Computed values

Formula	Symmetry	Case	measured	Method	Remark	Result
AuCdCuSiTe₄	I4̄, #82	temperature: 300, bands: hse06, carriers: electrons, doping: 19	-	r2SCAN's bands fitted to HSE06's (with spin-orbit coupling)	-	input bandgap (HSE06+SOC) 1.03 eV
SrAu4Zn	P-6m2	-	-	DFT-r2SCAN	-	average volume per atom 20.9 Å³/atom
CaCo₂O₆Si	C2/m, #12	temperature: 300	-	r2SCAN+rVV10	-	κL along the highest-κ direction at room temperature (r2SCAN, BTE) 38.96 W/m-K; lattice contribution to the thermal conductivity at room temperature (directional average, single isotope per element, r2SCAN + BTE) 28.58 W/m-K; τ_4ph⁻¹/τ_tot⁻¹ for heat-carrying modes (r2SCAN-BTE, T = 300 K) 4.2 %; MFP below which phonons contribute 50% of κ_lat at room temperature (r²SCAN, BTE) 38.4 nm; κL along a at room temperature (BTE, r2SCAN) 38.94 W/m-K; κL along b at room temperature (r2SCAN, phonon BTE) 36.63 W/m-K
O₁₉Pb₄Re₆	I23, #197	-	-	a learned potential, quasi-harmonic to first order, on a structure that the potential relaxed and DFT didn't	-	αc (300 K, MLIP) 7.1 ppm/°C
N₃Ti₃V	Cm, #8	-	-	DFT-PBEsol	-	shear elastic modulus 138 GPa; Young's modulus 348 GPa
Ag₃As₁₂KSi₆Sn₄	R3m, #160	temperature: 300, bands: hse06, carriers: holes, doping: 19	-	AMSET without the carriers' screening of phonons (r2SCAN's bands fitted to HSE06's, with spin-orbit coupling)	-	p-type carrier mobility at room temperature computed with AMSET 110 cm² V⁻¹ s⁻¹; second-best-axis μp at room temperature computed with AMSET 71 cm² V⁻¹ s⁻¹; Fröhlich scattering fraction for holes in the impurity-free crystal at room temperature 90 %; inverse hole lifetime due to polar phonons in the impurity-free crystal at room temperature 25.3 per ps; μh (p = 10¹⁹ cm⁻³, 300 K, AMSET) 74 cm² V⁻¹ s⁻¹; p-type conductivity at p = 10¹⁹ cm⁻³ and 300 K (AMSET) 118 S/cm
HNZr	F4̄3m, #216	-	-	HSE06 with spin-orbit coupling where it matters, at 300 K	-	density of states effective mass of holes calculated with the HSE06 hybrid functional 4.83 mₑ
SrNiO3	C2/c	-	-	rev-vdW-DF2	-	net magnetization 0.00 μB per atom
Co	Fm-3m	-	formation enthalpy 0.11 kcal/mol (face-centered cubic, 298 K, relative to hexagonal Co)	DFT-r2SCAN	-	ΔEf 0.00 eV/atom
barium pyrocarbonate (BaC₂O₅)	Cm, #8	-	-	HSE06, of the electrons alone, at long wavelengths	-	linear birefringence 0.194; n 1.564
BaSnS3	Pnma	-	-	HSE06+D3	-	calculated electronic band gap 1.73 eV
ordered In₀.₅Ga₀.₅As₀.₂₅P₀.₇₅	C2, #5	-	-	DFT-HSE06	-	ΔEf -0.41 eV/atom
Pt3In2S2	R-3m	-	-	r2SCAN, from the Fermi surface	-	average Drude plasma frequency 1.74 eV
Ba₂Mn₂O₁₃PSi₂Ti	P1̄, #2	-	-	r2SCAN+U	-	shear elastic modulus 40 GPa; Young's modulus 103 GPa
trirutile O₆Ta₂V	-	-	-	HSEsol	-	static dielectric constant 25.9
potassium pentaselenide (K₂Se₅)	P2₁2₁2₁, #19	-	-	DFT-HSE06	-	calculated min. direct gap 1.63 eV
AlBP₂	I4̄2d, #122	-	-	DD-r2SCANH	-	minimum direct energy gap less the fundamental gap with the dielectric-dependent hybrid DD-r²SCANH 0.00 eV
C₃Nb₄S	P6₃/mmc, #194	-	-	DFT-r2SCAN	-	shear elastic modulus 151 GPa; Young's modulus 378 GPa
BO₃W	R3̄c, #167	temperature: 300, grain: 20	-	Boltzmann equation in the hybrid HSE06	without scattering by spins	average lattice thermal conductivity at room temperature from the Boltzmann transport equation (HSE06) 28.58 W/m-K; smallest eigenvalue of κ_lat (HSE06, phonon BTE, T = 300 K) 28.29 W/m-K; lattice thermal conductivity anisotropy ratio κ_max/κ_min at room temperature (BTE, HSE06) 1.02; average lattice thermal conductivity at room temperature for a grain size of 20 nm (BTE, HSE06) 7.49 W/m-K
Ca₂NaNb₄O₁₂Sr	Pmmn, #59	-	-	DFT-r2SCAN	-	shear elastic modulus 91 GPa; Young's modulus 232 GPa
ordered Mg₀.₂₅Hg₀.₇₅Se	P4̄3m, #215	(100) facet	-	r2SCAN+rVV10	may be polar	surface energy per unit area 1.34 J/m^2
gallium(III) nitride (GaN)	P6₃mc, #186	temperature: 300, grain: 20	GaN (wurtzite, P63mc): thermal conductivity 215 W/(m K) (in the basal plane, low defect density, natural isotopes), thermal conductivity 225 W/(m K) (along c, low defect density, natural isotopes)	Boltzmann equation in PET-MAD, on a structure that the potential relaxed and DFT didn't	-	κC/(κP + κC) at room temperature (phonon BTE, ML potential) 0.07 %; 4ph share of the total scattering rate of heat-carrying phonons at room temperature (phonon BTE with an ML potential) 6.4 %; phonon mean free path at 50% cumulative lattice thermal conductivity at room temperature (BTE, machine-learning potential) 323.2 nm; BTE-calculated a-axis lattice thermal conductivity κL at room temperature using a machine learning potential (MLP) 213.88 W/m-K; MLIP-based phonon thermal conductivity in the b direction at room temperature from Boltzmann transport theory 213.88 W/m-K; κph ∥ c (300 K, BTE, ML potential) 213.34 W/m-K
NiAs-type magnesium telluride	P6₃/mmc, #194	(101̄2) facet	-	DFT-r2SCAN	-	surface energy per unit area 0.42 J/m^2
magnesium ferrite (MgFe₂O₄)	Fd3̄m, #227	(110) facet	-	r2SCAN+U	-	surface energy per unit area 1.62 J/m^2